First-principles data

DFT (r2SCAN) gives Mn₂ReO₆ (P3̄1m) a volume of 9.9 Å³/atom. DFT (PBE) predicts that BaCdPb (Pnma) has a volume of 34.2 Å³/atom. r2SCAN+rVV10 predicts that K₃Zn₆Sb₄As₂ (I4/mmm) has a volume of 25.5 Å³/atom. DFT (r2SCAN) predicts that LiRhAs (P4/nmm) has a volume of 16.0 Å³/atom.